DFT results

1. MgCu6Ga6 (space group Immm): r2SCAN reflectivity (450 nm) 71 %, reflectivity (550 nm) 71 %, reflectivity (633 nm) 69 %, reflectivity (650 nm) 69 %
2. CaCu2In3 (space group P6/mmm): r2SCAN reflectivity (450 nm) 61 %, reflectivity (550 nm) 62 %, reflectivity (633 nm) 62 %, reflectivity (650 nm) 62 %